Calculated properties

Pd2Pt2GeSi in Pmmm, neutral missing platinum atom (V_Pt), 24-atom cell, from the pure elements by GGA-PBEsol → defect formation energy 1.52 eV
V3Ga (vanadium-gallium) in Cmmm, (0 1 0) face, 8.3 Å film by RPBE+SOC → density of states within about 0.2 eV of the Fermi energy 1.014 states/eV per atom